formula, functional, log10 of the gate leakage in A/cm²
three-coordinated fluorine in 3-nm-thick HfO2 on top of 1.45-nm-thick SiO2 with a dipole potential step of −0.14 V, HSE06 trap levels in a multiphonon trap-assisted tunnelling and Tsu-Esaki device model, -4.13